With r²SCAN on r²SCAN+rVV10 geometries, we obtain for a Zr atom (in a molecule with no bond to the surface; bonded to 3 N and 5 C) of intact adsorbed ZrCp(NMe2)3 on (0001) surface of β-Si3N4 with NH2 and NH coverages of 6.0 and 6.0 nm⁻² (surface coverage 0.67 nm⁻²) a Bader charge of Zr (ground state) of 2.27 e, a Bader charge of Zr (with the core hole, counting its charge) of 2.13 e and an adsorbate's gain of Bader electrons with the core hole (which overstates the charge transfer) of 0.06.

Calculations on the Ge_Zr–Si_Zr center in monoclinic zirconium oxide (defect charge of -2) with r²SCAN yield a Bader charge of Zr (one atom 4.5 Å from the defect's centre) of 2.65 e and a Bader charge of Zr (one atom 4.7 Å from the defect's centre) of 2.65 e.

With r²SCAN, we obtain for interstitially incorporated Zr in amorphous W4N (largest interstitial voids as initial sites, relaxed, arithmetic mean over sites) (remark: a learned potential made the glass) a Bader charge of Zr (at the easiest hop's saddle) of 1.42 e, a Bader volume of Zr (at the easiest hop's saddle) of 13.1 Å³, a magnetic moment of Zr (at the easiest hop's saddle) of 0 μB and a distance from Zr to its nearest atom (at the easiest hop's saddle) of 2.17 Å.

Calculations on Zr migration by the vacancy mechanism in NbC [Fm-3m] (on Nb's site, paired with a vacancy of Nb) with r²SCAN yield a Bader charge of Zr (at the transition state) of 1.93 e, a magnetic moment of Zr (at the transition state) of 0 μB, a relaxation volume (at the transition state) of 5.9 Å³ and a shortest Zr-C distance (at the transition state) of 2.02 Å.

Calculations on the Zr_Ga–O_i center in β-gallia (charge +1, on the Ga site with 6 O at 1.94 to 2.07 Å and the O site with 3 Ga at 1.84 to 1.94 Å, atom: Zr with 7 O at 2.04 to 2.21 Å, part of the defect) with r²SCAN yield a Bader charge of Zr (ground state) of 2.66 e.